crystal, symmetry, system, functional, remark, result
α-cristobalite SiO2(101) with 4.9 single silanols per nm², -, "reaction O-Si(nPr)Cl2* + H → O-Si(nPr)Cl* + HCl (ligand's removal by a hydrogen atom; following O-H* + Si(nPr)Cl3 → O-Si(nPr)Cl2* + HCl; the grafted Si is bonded to one O of the surface), 1.63 nm² cell", RPBE//r2SCAN+rVV10, not checked against measurements, "adsorption energy before reaction (negative if bound) 0.04 eV; reaction energy (from the separated reactants to the separated products) -0.04 eV; reaction energy (from the separated reactants to the adsorbed products, before desorption) -0.06 eV; desorption energy of the gaseous product 0.03 eV"
two-atom system of uncharged Ne and S in free space, -, "lowest electronic state found, head-on collision, by centre-of-mass energy", scalar-relativistic CCSD(T), not checked against measurements, distance of closest approach (at 1000 eV) 0.3581 Å; distance of closest approach (at 3000 eV) 0.2201 Å
a-Al2O3/a-InGaZnO4 stack, -, O atom (bonded to 3 Al at 1.73 to 1.93 Å; 2.2 Å from the defect's centre; 2.3 Å into the amorphous Al2O3 from the interface) at an O vacancy (charge +2; 0.4 Å into the amorphous Al2O3 from the interface) in a stack, PBEsol ΔSCF on HSE06 geometries, atoms' shifts narrowly missed their lab check; one small model of the interface; includes a wider rearrangement of the stack; atoms move off their sites, core-level O 1s binding-energy shift (relative to the same atom without the defect) 0.76 eV; initial-state part of the O 1s shift (relative to the same atom without the defect) 0.70 eV; final-state (screening) part of the O 1s shift (relative to the same atom without the defect) 0.06 eV
reaction Ru(Me-amd)* + O* → Ru* + CH3NC(CH3)(O)NCH3* on Ru(10-15), -, "Me-amd: N,N'-dimethylacetamidinate", r2SCAN+rVV10//rev-vdW-DF2, "the same calculation in rev-vdW-DF2 missed its lab check; the saddle has no imaginary mode on a rigid slab; the saddle is only one stage's, and another may be higher; the barrier may be too low, as DFT didn't follow the whole path; DFT didn't follow the whole path", activation barrier from the separately adsorbed reactants 2.68 eV
gas-phase dissociation In(CH2SiMe3)Cl2 → In(CH2SiMe3)Cl + Cl, -, -, r2SCAN-D4//ωB97X-D3(BJ), not checked against measurements, bond dissociation energy at 0 K 3.85 eV
the gas-phase dissociation CF3CH2OCF2CHF2 → CHF2CF2O + CF3CH2, -, "parent molecule: 1,1,2,2-tetrafluoroethyl 2,2,2-trifluoroethyl ether", r2SCAN-D4//ωB97X-D3(BJ), not checked against measurements, bond dissociation energy at 0 K 3.50 eV
β-Si3N4(0001) with 6.0 NH2 and 6.0 NH per nm², -, "etch step (*N)2(*NH)SiH + HF(g) → (*N)2(*NH)SiF + H2(g) (HF replacing H), 1.50 nm² cell", HSE06-D3(BJ)//r2SCAN+rVV10 with a ωB97M-V cluster correction, not checked against measurements, "adsorption energy before reaction (negative if bound) -0.49 eV; reaction energy (from the separated reactants to the separated products) -1.53 eV; reaction energy (from the separated reactants to the adsorbed products, before desorption) -1.60 eV; desorption energy of the gaseous product 0.08 eV"
the gas-phase reaction SnH3(SH) → SnH2 + H2S, -, -, transition-state theory on r2SCAN-D4//PBE0-D3(BJ), not checked against measurements, log10 of the high-pressure rate constant in s⁻¹ (200 °C) -4.6; log10 of the high-pressure rate constant in s⁻¹ (300 °C) -1.4; log10 of the high-pressure rate constant in s⁻¹ (400 °C) 0.8
amorphous AlN network, -, "one Ar atom, at one cell's bottleneck, in a ring of 5 Al and 5 N atoms, centred 1.34 Å from the nearest atom of the undisturbed glass, closest contact Ar to Al 2.21 Å", transition-state theory on r2SCAN+rVV10, not checked against measurements; a learned potential made the glass; bonds of the glass change; a lower path may be missing; uncertain by an order of magnitude or more; a real film may be far more permeable, "log10 of the permeability in mol/(m s Pa) (that cell's, dilute gas, 25 °C) -139.5; log10 of the permeability in mol/(m s Pa) (that cell's, dilute gas, 200 °C) -93.2; log10 of the permeability in mol/(m s Pa) (that cell's, dilute gas, 400 °C) -69.8"
reaction Al(EtCp)(CH3)* → Al(CH3)* + (EtCp)* on Al/Ni-terminated NiAl(110), -, -, optB88-vdW//rev-vdW-DF2, this method puts whole depositions too far uphill, reaction energy (each species adsorbed separately) 0.15 eV
amorphous HfO2 bearing 6.7 OH groups per square nanometer, -, "F atom (bonded to Xe; accepting an H bond from O) of intact adsorbed XeF2, coverage 0.84 per nm²", r2SCAN on r2SCAN+rVV10 geometries, "one small patch, and a learned potential made the glass; at best metastable, as a reacted form is lower; less sure, as electrons probably drifted into a level that the hole pulls down", "Bader charge of F (with the core hole, counting its charge) 0.01 e; adsorbate's gain of Bader electrons with the core hole (which overstates the charge transfer) 0.48"
SiO2 on Si(111), -, "Si atom (bonded to 1 H at 1.52 Å, 1 O at 1.69 Å and 3 Si at 2.36 to 2.49 Å; bonded to the added H; 0.4 Å into the Si from the interface) at interstitial H (charge -1; 0.6 Å into the amorphous SiO2 from the interface) in a stack", HSE06 ΔSCF, atoms' shifts narrowly missed their lab check; one small model of the interface; a lower structure may be missing; the frozen core made Si's shifts 12% too large in test molecules, core-level Si 2p binding-energy shift (relative to the mean line inside the Si without the defect) 0.05 eV
cubic elemental silver, "Fm-3m, No. 225", "freestanding [111]-oriented nanowire, 0.47 nm in diameter,, 7 atoms per repeat, 300 K, current along the wire", PBEsol + non-self-consistent spin-orbit coupling on rescaled r2SCAN geometries, "not checked against measurements; run without spin, though it may be magnetic", ballistic conductance (Fermi level shifted by -0.2 eV) 2.06 G₀; ballistic conductance (Fermi level shifted by -0.1 eV) 2.00 G₀; ballistic conductance (Fermi level shifted by +0.1 eV) 1.01 G₀; ballistic conductance (Fermi level shifted by +0.2 eV) 0.343 G₀
amorphous Al2O3 surface bearing 7.2 OH groups per nm², -, "reaction [C6H6N]* + WF6 → F* + [C6H6N]WF5 at a full inhibitor layer of aniline (bound by aniline + OH* → C6H6N* + H2O; 4.5 per nm²), 1.11 nm² cell, gas at 10 Pa", transition-state theory on optB88-vdW//r2SCAN+rVV10, "not checked against measurements; from a constrained structure, not a true saddle; one patch of a glass that a learned potential made; the slab has a lower form; the top may be a constrained point on the way into the layer; with estimated vibrations", Arrhenius activation energy of the reaction from the adsorbed state (400 °C) 1.70 eV; log10 of the rate constant of the reaction from the adsorbed state in s⁻¹ (400 °C) -1.7; log10 of the reaction probability per collision (400 °C) -15.1
polycrystalline IrAl conductor line in the CsCl structure with a 1 nm nonconducting liner, -, "trench twice as deep as wide, 295 K, diffuse walls, grains as long as the conductor is wide", PBEsol + spin-orbit coupling + a Boltzmann-Landauer line model, not checked against measurements; some of the line model's inputs missed their lab checks; the functionals differ widely on the bulk resistivity; the grain boundaries' resistance may not be converged, resistance per length (8 nm wide trench) 19600 Ω/μm; resistance per length (10 nm wide trench) 8840 Ω/μm; resistance per length (15 nm wide trench) 2270 Ω/μm; resistance per length (20 nm wide trench) 907 Ω/μm; resistance per length (50 nm wide trench) 57.3 Ω/μm; resistance per length (12 nm wide trench) 4750 Ω/μm
an isolated pair of neutral Ni and As atoms, -, "lowest electronic state found, head-on collision, by centre-of-mass energy", scalar-relativistic PBE0, not checked against measurements, distance of closest approach (at 1 eV) 1.687 Å; distance of closest approach (at 3 eV) 1.595 Å; distance of closest approach (at 10 eV) 1.430 Å; distance of closest approach (at 30 eV) 1.227 Å; distance of closest approach (at 100 eV) 0.994 Å; distance of closest approach (at 300 eV) 0.785 Å
"Si(100)-(2×1), with one H on each dimer atom", -, "reaction Si-H* + MoOCl4 → Si-MoOCl3* + HCl (ligand exchange on a hydrogen-ended surface), 1.18 nm² cell", r2SCAN+rVV10, not checked against measurements; a higher saddle may lie on the way; a more strongly bound state lies off this path; the path was followed in a higher electronic state, "activation barrier (from the adsorbed state) 1.09 eV; overall barrier (largest rise from any state to a later one, desorption included) 1.09 eV"
interstitial hydrogen in amorphous gallium zinc oxide (Ga:Zn = 2:1), -, 168-atom sample no. 3, DD-PBE0, a learned potential made the glass; not checked against measurements, "transition level below conduction band (+1/-1, between each charge's most stable site, counting only the hydride at -1) 0.19 eV; transition level below conduction band (+1/-1, between each charge's most stable site) 0.33 eV"
"N-doped GaAs (F-43m, 6.25% of As sites substituted, 1.4×10²¹ cm⁻³)", -, "periodic array of neutral dopants, at the undoped r2SCAN lattice, no spin-orbit coupling", HSE06 on r2SCAN geometries, not checked against measurements, shift of the valence band edge on doping (aligned at the host's cores) -0.077 eV; spectral weight kept by the valence band edge 90 %; share of the valence band edge on N 2.5 %; shift of the conduction band edge on doping (aligned at the host's cores) -0.751 eV; spectral weight kept by the conduction band edge 74 %; share of the conduction band edge on N 6.3 %
orthorhombic palladium monogermanide, -, "r2SCAN structure, axes b < a < c", r2SCAN + spin-orbit coupling + Boltzmann transport with a constant mean free path, not checked against measurements, "transverse orbital magnetoresistance Δρ/ρ (averaged over three axes, with field times mean free path at 100 T nm) 1.5 %; transverse orbital magnetoresistance Δρ/ρ (averaged over three axes, with field times mean free path at 1000 T nm) 36 %; longitudinal orbital magnetoresistance Δρ/ρ (averaged over three axes, with field times mean free path at 100 T nm) 0.51 %; longitudinal orbital magnetoresistance Δρ/ρ (averaged over three axes, with field times mean free path at 1000 T nm) 9.6 %"
aqueous cleavage of the Si-N bond of Si(OSi(OH)3)(OH)2-NHSiH3 (a cluster model of nitride with silica on it) by water (helped by H3PO4), -, "3 further explicit waters, etchant at 1 mol/L, associative path", LC-ωPBE-D3(BJ)/SMD//B3LYP-D4, this method missed its lab check, "Gibbs energy of the reactant complex relative to the separated reactants (25 °C) 13.7 kJ/mol; Gibbs energy of the first transition state relative to the separated reactants (Si-O forms, 25 °C) 40.2 kJ/mol; Gibbs energy of the intermediate relative to the separated reactants (adduct, 25 °C) 18.3 kJ/mol; Gibbs energy of the second transition state relative to the separated reactants (Si-N breaks and H transfer, 25 °C) 37.0 kJ/mol; Gibbs energy of the product complex relative to the separated reactants (25 °C) -40.8 kJ/mol"
wz-GaN with a cation-site B concentration of 12.5%, -, "stress-free, one quasi-random Ga42B6N48 cell", r2SCAN+rVV10, not checked against measurements, lattice constant a 3.099 Å; lattice constant c 5.057 Å
amorphous form of InGaZnO4, -, "O atom (neighbours Zn at 1.85 Å (which has 3 O), Zn at 1.97 Å (5 O), In at 2.09 Å (5 O); 2.97 Å from the defect) at an O vacancy (charge +2; the missing O was bonded to 2 In, 1 Ga and 1 Zn; nearest metals Zn at 2.5 Å, In at 2.5 Å, Ga at 2.7 Å, In at 2.8 Å and Zn at 3.1 Å)", r²SCAN, "not checked against measurements; a learned potential made the glass; without the cell's charged background, about 0.2 eV higher per unit of positive charge; with the core hole its sign may differ", initial-state O 1s binding-energy shift (relative to its element's mean in the defect-free film) -0.14 eV; initial-state O 1s binding-energy shift (relative to the same atom without the defect) 0.54 eV
zinc-blende ZnS, F-43m, "O migration by the interstitial mechanism, path: the lowest for long-range travel, charge -2", PBEsol, not checked against measurements, lowest principal value of the saddle's elastic dipole less the ground state's orientation average (positive if it expands the crystal) -10.0 eV; middle principal value of the saddle's elastic dipole less the ground state's orientation average (positive if it expands the crystal) -7.3 eV; highest principal value of the saddle's elastic dipole less the ground state's orientation average (positive if it expands the crystal) 4.3 eV
"Ti-substituted Al3Ti(110) (Al-terminated, one Al → Ti, site depth 5.4 Å)", -, -, RPBE on rescaled rev-vdW-DF2 geometries, the same calculation in rev-vdW-DF2 missed its lab check on pure metals, "substitution energy (Ti taken from solid Ti, Al returned to solid Al) 0.74 eV"
amorphous oxide with a metal composition of In:Ga:Zn = 2:2:1, -, "Ga atom (bonded to 4 O at 1.81 to 1.89 Å) (the lower in coupling of 2 such), defect-free, quenched sample 6", r²SCAN, such values missed their lab check; a learned potential made the glass, quadrupole coupling C_Q of ⁷¹Ga 16.0 MHz; field-gradient asymmetry η 0.86
gaseous CHFCl2, -, name: dichlorofluoromethane, ωB97X-D3(BJ), -, Hirshfeld charge on the C atom 0.08 e; Hirshfeld charge on the H atom 0.07 e; Hirshfeld charge on the F atom -0.08 e; Hirshfeld charge on each Cl atom -0.03 e
clean Co(0001), -, "reaction Ru(EtCp)2 → C14H17Ru* + H* (by C-H scission; Ru(EtCp)2 = bis(ethylcyclopentadienyl)ruthenium) at a full inhibitor layer of (dimethylamino)trimethylsilane (bound by SiMe3(NMe2) → SiC5H14N* + ½ H2; 2.0 per nm²), 1.47 nm² cell", optB88-vdW//r2SCAN+rVV10, "not checked against measurements; the inhibitors move aside, over an unknown barrier", "transition-state energy (relative to the separated reactants) 0.02 eV; activation barrier (from the adsorbed state) 1.12 eV; shift of the transition-state energy by the inhibitor (inhibited less uninhibited surface, each at its best site) 0.47 eV; reaction energy (from the separated reactants to the adsorbed products) -0.38 eV"
"SiH4 on a (2×1)-O overlayer at threefold hollows on W(110), θ_O = 1/2 ML", -, "coverage 0.88 per nm², intact", rev-vdW-DF2, "not checked against measurements; at best metastable, as a reacted form is lower in r2SCAN+rVV10", adsorption energy (negative if bound) -0.34 eV
RuAl, Pm-3m, Pt on Al's site, PBEsol + defect scattering theory, not checked against measurements, residual resistivity in the dilute limit 6.95 μΩ cm per at.%
cubic molybdenum, "Im-3m, No. 229", "pair of substitutional aluminum (replacing molybdenum) and interstitial oxygen atoms, 108-site supercell", r²SCAN, "not checked against measurements; the interaction reaches far, so further shells and periodic images may matter; only an order of magnitude, with no vibrational entropy", "log10 of the equilibrium pairing constant (the pairs' concentration over the product of the lone atoms', all per host atom, in dilute solution at 100 °C) 15.0; log10 of the equilibrium pairing constant (the pairs' concentration over the product of the lone atoms', all per host atom, in dilute solution at 400 °C) 8.5"
gaseous NiO2, -, name: nickel dioxide, PBE0-D3(BJ)//ωB97X-D3(BJ), "the triplet is spin-contaminated, so the true gap may differ much; a ground state's spin is unsure", electronic energy of the triplet relative to the quintet 0.00 eV